Task: estimate the DFT (r2SCAN) result for Zr2FeCoIr2Al2 (space group P-4m2).
Answer: elastic stiffness constant C11 337 GPa, elastic stiffness constant C12 116 GPa, elastic stiffness constant C13 137 GPa, elastic stiffness constant C33 315 GPa, elastic stiffness constant C44 113 GPa and elastic stiffness constant C66 89.2 GPa

Task: estimate the r2SCAN+rVV10 result for Rb4VS4 (space group P42/nmc).
Answer: total magnetic moment per atom 0.11 μB per atom

Q: What does r2SCAN+U shifted to the HSE06 gap give for Mn3Cr2V(PO4)6 (space group P1)?
A: The refractive index at 589 nm at 41° to the c axis is 1.93, the principal refractive index at 589 nm (22° from a) is 2.00 and the RI at 589 nm (vibration direction 45° from b) is 2.07.

Q: What does DFT (r2SCAN) give for La2PdPtSn4 (space group Pm)?
A: The rigidity modulus is 32.4 GPa, the Young's modulus is 85.9 GPa, the Poisson coefficient is 0.33, the volumetric mass density is 8.64 g/cm^3, the K is 81.4 GPa and the universal anisotropy is 0.46.

Q: What does r2SCAN+rVV10 give for Fr2KInBr6 (space group Fm-3m)?
A: The density of states effective mass for electrons is 0.43 m_e, the effective DOS Nc (T = 300 K) is 7.1e+18 cm⁻³, the ΔE to next CB is 2.06 eV, the hole mass is 2.3 m_e, the hole density-of-states effective mass is 8.4 m_e and the valence band effective density of states Nv at room temperature is 6.1e+20 cm⁻³.

Q: What does r2SCAN+rVV10 give for Sr2Pt2Sb (space group Immm)?
A: The Pt 5d PDOS per atom integrated over occupied states is 9.3, the centre of gravity of the occupied Pt 5d states with respect to the Fermi energy is -3.04 eV, the Sb 5s PDOS per atom integrated over occupied states is 1.7, the centre of gravity of the occupied Sb 5s states with respect to the Fermi energy is -9.67 eV, the Sb 5p PDOS per atom integrated over occupied states is 4.1 and the centre of gravity of the occupied Sb 5p states with respect to the Fermi energy is -3.12 eV.

Q: What does DFT (r2SCAN) give for Ti8ON3 (space group C2/m)?
A: The CIE L* is 76, the color coordinate a* is -1, the CIELAB yellow-blue coordinate b* is 4 and the C* is 4.

Task: estimate the DFT (r2SCAN) result for Ca12Zn6Sn (space group Im-3).
Answer: free-carrier plasma energy without interband screening 2.25 eV, lowest plasmon frequency 10.53 eV, plasmonic quality factor −ε1/ε2 at 633 nm 0.92, solar absorptance of an opaque sample 36 %, VLT (10 nm film) 39 % and mean imaginary dielectric constant ε₂ due to interband transitions at wavelengths of 800 to 2500 nm 35

Q: What does DFT (r2SCAN) give for MnCu5Ge2 (space group P4/mmm) (remark: metallic, and in good metals electrons carry most of the heat)?
A: The Pugh's ductility index (B/G) is 2.97, the longitudinal wave speed cL is 4.67 km/s, the transverse acoustic velocity is 2.25 km/s, the Debye sound velocity vD is 2.53 km/s, the ΘD is 322 K and the amorphous limit of the lattice thermal conductivity is 0.93 W/(m·K).

Q: What does r2SCAN shifted to the HSE06 gap give for Na2CaZrO4 (space group P2/m)?
A: The refractive index at 589 nm at 40° to the c axis is 1.78, the RI at 589 nm (along b) is 1.87 and the principal refractive index at 589 nm (20° from a) is 1.92.

Q: What does DFT (r2SCAN) give for Y2IrGeSi (space group C2/m)?
A: The Drude plasma energy ħΩ_p is 2.30 eV, the r.m.s. Fermi speed is 3.22 ×10⁵ m/s, the λ × ρ0 is 32.4 ×10⁻¹⁶ Ω m², the minimum plasma energy ħω_p is 1.99 eV, the ħω_p (max) is 2.45 eV and the resistivity–mean free path product along the best axis is 27.9 ×10⁻¹⁶ Ω m².

Task: estimate the DFT (r2SCAN) result for ordered IrSn0.75Ge0.25 (space group Pm).
Answer: CIE L* 77, color coordinate a* 0.00, CIELAB yellow-blue coordinate b* 3 and C* 3

Task: estimate the DFT (r2SCAN) result for Fe3Ni (space group I4/mmm).
Answer: CIE L* 81, color coordinate a* -1, CIELAB yellow-blue coordinate b* 3 and C* 3

Task: estimate the DFT (r2SCAN) result for Mg2Ag9Zn (space group P4/mmm).
Answer: DOS at EF 0.29 per eV per atom

Q: What does DFT (r2SCAN) give for Sm3BiO3 (space group C2/m)?
A: The effective hole mass parallel to b is 0.10 m_e, the effective hole mass along a direction tilted 17° from the normal to the b–c plane is 2.9 m_e and the effective hole mass along a direction tilted 17° from the c axis is 5.4 m_e.

Task: estimate the DFT (r2SCAN) result for Ni2PtCu2Zn2 (space group C2/m).
Answer: real part ε1 of the complex permittivity for 633 nm light -8.1 and optical dielectric constant (imaginary part, 633 nm) 20